DFT results

With r²SCAN, we obtain for CuTa<sub>2</sub>O<sub>6</sub> (copper(II) tantalate) in P4<sub>2</sub>/mnm, no. 136 (-4.5% [110] uniaxial strain) a lattice constant a of 4.672 Å, a lattice constant c of 9.264 Å, a density of 8.576 g/cm³, a mean distance to the nearest neighbour of 1.968 Å, a shortest distance from Cu to its first shell of neighbours of 1.948 Å and a longest distance from Cu to its first shell of neighbours of 2.188 Å.